Formula & Symmetry & System & Theory & Remark & Result \\
\hline
quartz (SiO₂) & P3₂21 & hafnium–lithium defect pair (Hf(Si)–Liᵢ), charge 0, spin 1/2, about C2 symmetry, nucleus: O with 2 Si at 1.62 to 1.63 Å, 3.49 Å from the atom with the most spin, mean of 2 alike & PBEsol on HSE06 geometries & this charge is never the stable one & ¹⁷O Fermi contact term -11.8 MHz; anisotropic ¹⁷O hyperfine coupling constant b (A∥ = a + 2b) -0.69 MHz; electric quadrupole interaction constant eQV_zz/h of O-17 -5.21 MHz; Voronoi atomic spin population ρ 0.014 electrons \\
alpha-Al₂O₃ & R-3c & yttrium–zinc defect pair (Y(Al)–Zn(Al)), charge 0, spin 1/2, about C1 symmetry, nucleus: O with 3 Al at 1.87 to 1.98 Å, with the most spin & HSE06 & - & ¹⁷O Fermi contact term -50.8 MHz; anisotropic ¹⁷O hyperfine coupling constant b (A∥ = a + 2b) -109 MHz; electric quadrupole interaction constant eQV_zz/h of O-17 -11.1 MHz; electric field gradient asymmetry parameter 0.24; Voronoi atomic spin population ρ 0.674 electrons; l = 0 projected spin population in the atom's PAW sphere 0.011 electrons \\
ferroelectric orthorhombic HfO₂ & - & tungsten dopant on a hafnium site (W(Hf)), charge +1, spin 1/2, about C1 symmetry, nucleus: O with 1 W at 2.06 Å and 3 Hf at 2.16 to 2.30 Å, 2.06 Å from the atom with the most spin & PBEsol on HSE06 geometries & the electron may be partly the host's own & ¹⁷O Fermi contact term 1.60 MHz; anisotropic ¹⁷O hyperfine coupling constant b (A∥ = a + 2b) -4.59 MHz; electric quadrupole interaction constant eQV_zz/h of O-17 -1.98 MHz; Voronoi atomic spin population ρ 0.042 electrons \\
m-ZrO₂ & - & ruthenium dopant on a zirconium site (Ru(Zr)), charge +2, spin 1, about C1 symmetry, nucleus: O with 1 Ru at 1.90 Å and 2 Zr at 2.21 to 2.22 Å, 1.9 Å from the atom with the most spin & HSE06 & the ground state is unsure & ¹⁷O Fermi contact term -8.51 MHz; anisotropic ¹⁷O hyperfine coupling constant b (A∥ = a + 2b) -13.9 MHz; electric quadrupole interaction constant eQV_zz/h of O-17 -6.65 MHz; electric field gradient asymmetry parameter 0.42; Voronoi atomic spin population ρ 0.216 electrons; l = 0 projected spin population in the atom's PAW sphere 0.003 electrons \\
HfZrO4 & Pc & Ta on Hf's site next to a vacancy of O, polar orthorhombic phase, Hf and Zr in alternate (001) planes, charge 0, spin 1/2, on the O site with 2 Hf and 2 Zr at a mean 2.19 Å, about C1 symmetry, nucleus: O with 1 Hf at 2.14 Å, 2 Zr at 2.15 to 2.21 Å and 1 Ta at 2.18 Å, 2.18 Å from the atom with the most spin & PBEsol on HSE06 geometries & - & ¹⁷O Fermi contact term 1.34 MHz; anisotropic ¹⁷O hyperfine coupling constant b (A∥ = a + 2b) -2.73 MHz; electric quadrupole interaction constant eQV_zz/h of O-17 -2.22 MHz; Voronoi atomic spin population ρ 0.037 electrons \\